First-principles data

HSE06 hybrid DFT run on Ag₂AsSbSe₄ (space group P2/m) (remark: doubtful: it includes the strain energy of another functional's geometry) finished: energy relative to the composition-weighted average of SbAgSe₂ and AsAgSe₂ in their R-3m forms = 12.93 meV atom⁻¹